First-principles data

compound	space group	system	functional	result
PtZn<sub>3</sub>Cd<sub>8</sub>Te<sub>12</sub>	P1, no. 1	-	r2SCANh	density ρ 6.00 g/cm3; formation energy ΔE<sub>cp</sub> relative to the most competing phases 80 meV/atom
Zr<sub>3</sub>HfO<sub>8</sub>	P1, no. 1	-	G0W0 from r2SCAN (with r2SCAN's spin-orbit coupling added)	calculated minimum direct band gap (G0W0+SOC) 6.11 eV; calculated G₀W₀+SOC gap difference E<sub>g</sub>(direct) − E<sub>g</sub>(fundamental) 0.24 eV
Fe<sub>2</sub>Ge<sub>3</sub>(01-12) slab	R-3c, no. 167	slab: large	RPBE	RPBE ΔE<sub>ads</sub>(*H) -0.27 eV; RPBE ΔE<sub>ads</sub>(*N) 0.92 eV; ΔE_H* − ΔE_N* (RPBE) -1.196 eV
Bi<sub>4</sub>Hg<sub>3</sub>Sb<sub>2</sub>	P-1, no. 2	-	HSE06 with spin-orbit coupling	HSE06 energy gap without minus with spin-orbit interaction 0.00 eV
rock-salt BaO	Fm-3m	-	r2SCAN meta-GGA	net magnetization 0.00 Bohr magnetons per atom
AgRhBa<sub>2</sub>	P6<sub>3</sub>/mmc, no. 194	-	vdW-DF-cx	E<sub>f</sub> -0.14 eV per atom
Li2TiBr6	R-3	(0001) surface	HSE06, as a correction to r2SCAN+rVV10	IP (HSE06) 7.72 eV; E<sub>vac</sub> − E<sub>CBM</sub> (HSE06, most stable face) 5.15 eV
AlAuTi	P6<sub>3</sub>/mmc, no. 194	-	r2SCAN+rVV10	maximum magnetic moment on an individual atom 0.79 μB; saturation magnetic polarisation J<sub>s</sub> 0.00 T; modulus of the electron spin polarization P(E<sub>F</sub>) 0.00 %; FM stabilisation energy against the most favourable competing order -12 meV per magnetic atom